## a-InGaZnO₄ with 6.9 surface OH sites per nm², band of the Si-H stretch of SiH3 bonded to O (the highest in wavenumber of 3 such; one mode per cell) at the reacting site before the step O-SiH3* + H2O → O-SiH2(OH)* + H2 (earlier: SiH3(NiPr2) binds at O-H and loses NiPr2 as HNiPr2), 1.2 nm² cell
r2SCAN+rVV10 results
remark: one small patch, and a learned potential made the glass
average bond length for the stretching mode: 1.480 angstrom
longitudinal interatomic force constant (Cartesian IFC) of the bond: 16.8 eV/Å²

## OH-terminated α-cristobalite SiO₂(101) with 4.9 single Si-OH groups per nm², band of the Si-O stretch of OH bonded to Si (mixed with the bend of OH bonded to Si; motion of the slab's own bonds; the lower in wavenumber of 2 such; 3 modes per cell) at the reacting site before the step O-SiMe3* + [AlMe2(OiPr)]2 → O-Al2Me3(OiPr)2* + SiMe4 (earlier: SiMe3(NMe2) binds at O-H and loses NMe2 as HNMe2), 1.6 nm² cell
rev-vdW-DF2 results
average bond length for the stretching mode: 1.644 angstrom

## β-Si₃N₄(0001) with 6.0 NH₂/nm² and 6.0 NH/nm², band of the symmetric Si-N stretch of NH bonded to two Si (mixed with the antisymmetric Si-O stretch of O bonded to C and Si; the lower in wavenumber of 2 such; one mode per cell) at the reacting site after the step N-H* + Si(nPr)(OMe)3 → N-Si(nPr)(OMe)2* + MeOH, 1.5 nm² cell
r2SCAN+rVV10 results
remark: the product may have lower forms
average bond length for the stretching mode: 1.723 angstrom
longitudinal interatomic force constant (Cartesian IFC) of the bond: 18.9 eV/Å²
contribution of the assigned motion to the band: 19 %

## bare Ir(111), band of the Ir-O stretch of O bonded to Ir and Mo (2 modes per cell) at the reacting site before the step MoO2Cl* → MoO2* + Cl* (earlier: MoO2Cl2 dissociates at its bond to Cl), 1.0 nm² cell
rev-vdW-DF2 results
average bond length for the stretching mode: 2.135 angstrom

## otherwise H-terminated Si(110), band of the Si-Cl stretch of Cl bonded to Si (mixed with the motion of the slab's own bonds; one mode per cell) at the reacting site after the step GaCl3(g) → GaCl2* + Cl* (at two bonded surface atoms (bare Si and bare Si)), 1.3 nm² cell
r2SCAN+rVV10 results
remark: the product may have lower forms
average bond length for the stretching mode: 2.090 angstrom
longitudinal interatomic force constant (Cartesian IFC) of the bond: 12.6 eV/Å²

## a-HfO₂ with 6.7 surface OH sites per nm², band of the O-H stretch of weakly hydrogen-bonded OH bonded to two Hf (the higher in wavenumber of 2 such; 2 modes per cell) at the reacting site before the step O-H* + O-HfCl3* → (O)2HfCl2* + HCl (earlier: HfCl4 binds at O-H and loses Cl as HCl), 1.2 nm² cell
rev-vdW-DF2 results
remark: one small patch, and a learned potential made the glass
average bond length for the stretching mode: 0.975 angstrom

## bare Pt(111), band of the Pt-O stretch of O bonded to Mo and Pt (mixed with the skeletal bend at Mo bonded to Cl, two O and three Pt; one mode per cell) at the reacting site after the step MoO2Cl2 → MoO2Cl* + Cl*, 1.1 nm² cell
rev-vdW-DF2 results
remark: the product may have lower forms
average bond length for the stretching mode: 2.157 angstrom

## sphalerite-type ZnS(110) with a 2:1 mix of molecular and dissociated (SH + H) H₂S, totaling one molecule per surface Zn, band of the S-H stretch of weakly hydrogen-bonded SH2 bonded to Zn (the 2nd highest in wavenumber of 4 such; one mode per cell), 1.2 nm² cell
r2SCAN+rVV10 results
average bond length for the stretching mode: 1.364 angstrom
longitudinal interatomic force constant (Cartesian IFC) of the bond: 21.1 eV/Å²
H···S H-bond distance: 2.52 angstrom

## pristine Mo(110) slab, band of the C-H stretch of CH bonded to two C and two Mo (4 modes per cell) at the reacting site before the step C5H5* + H* → CpH (earlier: CpH dissociates at a bond to H), 1.1 nm² cell
r2SCAN+rVV10 results
average bond length for the stretching mode: 1.087 angstrom
longitudinal interatomic force constant (Cartesian IFC) of the bond: 31.8 eV/Å²

## pristine Cu(100) slab, band of the Cu-O stretch of O bonded to Cu and Mo (one mode per cell) at the reacting site after the step MoO2Cl2 → MoO2Cl* + Cl*, 1.0 nm² cell
DFT-PBEsol results
remark: the product may have lower forms
average bond length for the stretching mode: 1.994 angstrom

## pristine Ru(0001) slab, band of the Ru-C stretch of CH bonded to two C and Ru (mixed with the skeletal bend at CH bonded to two C and Ru; one mode per cell) at the reacting site before the step C5H5* → C5H4* + H* (earlier: Cp is adsorbed alone), 1.0 nm² cell
DFT-PBEsol results
average bond length for the stretching mode: 2.143 angstrom

## MgO(111) surface carrying 13.1 bridging OH groups per nm², band of the antisymmetric Hf-N stretch of N bonded to two C and Hf (mixed with the rock of CH3 bonded to N; one mode per cell) at the reacting site after the step O-H* + Hf(NMe2)4 → O-Hf(NMe2)3* + HNMe2, 0.9 nm² cell
rev-vdW-DF2 results
remark: the product may have lower forms
average bond length for the stretching mode: 2.135 angstrom

## hydroxylated hexagonal La2O3(0001), with 10.0 OH per nm², band of the O-H stretch of OH bonded to two La (one mode per cell) at the reacting site after the step O-H* + MoO2Cl2 → O-MoO2Cl* + HCl, 1.2 nm² cell
r2SCAN+rVV10 results
remark: one of several forms of this termination; the product may have lower forms
average bond length for the stretching mode: 0.961 angstrom
longitudinal interatomic force constant (Cartesian IFC) of the bond: 50.2 eV/Å²

## bare β-Ga2O3(010), band of the symmetric Si-C stretch of CH3 bonded to Si (one mode per cell) at the reacting site after the step SiMe3(NMe2) → SiMe3* + NMe2*, 1.4 nm² cell
DFT-PBEsol results
remark: the product may have lower forms
average bond length for the stretching mode: 1.871 angstrom

## Si₀.₅Ge₀.₅(100) in which the dimer Si carries OH and the dimer Ge carries H, alternating sides along the row, band of the Si-O stretch of OH bonded to Si (mixed with the bend of OH bonded to Si; motion of the slab's own bonds; the higher in wavenumber of 2 such; 2 modes per cell) at the reacting site before the step O-H* + MoO2Cl2 → O-MoO2Cl* + HCl, 1.2 nm² cell
r2SCAN+rVV10 results
remark: one random arrangement of the alloy
average bond length for the stretching mode: 1.660 angstrom
longitudinal interatomic force constant (Cartesian IFC) of the bond: 24.4 eV/Å²
contribution of the assigned motion to the band: 45 %